First-principles data

[r2SCAN+U+rVV10] orthorhombic beryllium manganese bromide (Be2MnBr6) (#72): nearest neighbours (Be–Br) = 2.18 Å, nearest neighbours (Mn–Br) = 2.52 Å